Computed values

With SCAN, we obtain for S1 Sc2 Se3 Y2 (#6) (remark: doubtful: it includes the strain energy of another functional's geometry) a mixing energy relative to YScSe<sub>2</sub> and YScS<sub>2</sub> in the R3m structure of -14.82 meV per atom.